Computed values

We ran DFT (r2SCAN) on the (10-10) surface plane of La6In2Sb [P-62m, #189] (7.5 Å slab) and found that its density of states within about 0.2 eV of the Fermi level is 1.584 states/eV per atom.
We ran HSE03 on bismuth-site tin (site 1 of 2) in AuBi2As [R3m, #160] (x_Sn = 7.14%) and found that its density of states within about 0.4 eV of the Fermi level is 0.399 states/eV per atom.
When V substituting for Ti in HfTiIr4Zn2 [P4/mmm] (1 in 4) is calculated with DFT (r2SCAN), the substitution energy is 1.6 eV.
When Na2HgSe2 [I4/mmm, #139] is calculated with hybrid DFT (HSE06), the computed widest gap near the Fermi level is 1.955 eV and the computed gap between filled and empty levels is 1.955 eV.
When phosphorus-site carbon (next to 3 Mo and 3 Ta) in TaWMo2P4 [P3m1, #156] (1-in-16 replacement) is calculated with hybrid DFT (HSE06), the density of states within about 0.4 eV of the Fermi level is 0.299 states/eV per atom.
When Hf3ZrFe4 [P4/mmm] is calculated with DFT-PBEsol, the density of states within about 0.4 eV of the Fermi level is 0.617 states/eV per atom.
We ran r2SCAN+D3(BJ) on a neutral Ga vacancy (site 7 of 8) in a sheet of Ga4Te2SeS (32-atom cell) (remark: doubtful) and found that its net spin moment of the cell is 0.333 μB and its largest spin moment on one atom is 0.079 μB.
We ran DFT-PBEsol on the (11-20) surface of TaVCrC2 [R3m] (7.4 Å film) and found that its mean distance to the nearest neighbour is 1.974 Å, its distance between the film's outermost nuclei is 6.080 Å and its shortest distance between two atoms is 1.843 Å.
We ran EAM (force field) on Au6Ag5Cu [Immm, #71] (remark: without LO-TO splitting) and found that its top optical phonon is 165 cm⁻¹.
We ran EAM (force field) on MgPt4Pd4 [I4/mmm, #139] and found that its shear modulus (Hill average) is 49.09 GPa, its Young's modulus (Hill average) is 135.6 GPa, its elastic constant C11 is 246.4 GPa, its elastic constant C12 is 132.3 GPa, its elastic constant C13 is 177.4 GPa and its elastic constant C33 is 261.2 GPa.
We ran hybrid DFT (HSE06) on nickel-site platinum in Ni2Si3 [P63/mmc, #194] (1-in-12 replacement) and found that its substitution energy is -0.4 eV.
We ran PET-OMAD-S (machine-learned potential) on Ti5S4 [I4/m, #87] and found that its energy of formation is -1.4 eV per atom.
When the neutral potassium self-interstitial in K2Na3AuO4 [C2/m, #12] (supercell size: 30 atoms, reference: pure elements) is calculated with hybrid DFT (HSE06) (remark: doubtful: it includes the strain energy of another functional's geometry), the defect formation energy is 1.9 eV.
We ran GAM on a slab model of the (100) surface of In8Al (approximately 10 Å thick) and found that its density of states within about 0.2 eV of the Fermi level is 0.538 states/eV per atom.
When the (010) surface of Ba2HgO2Br2 [C2/m] (10.6 Å film) is calculated with WC, the electron affinity is 2.0 eV.
We ran r2SCAN+D3(BJ) on a nanosheet of InSb2Se [R3m, #160] (1 ML) (remark: doubtful) and found that its work function is 5.5 eV.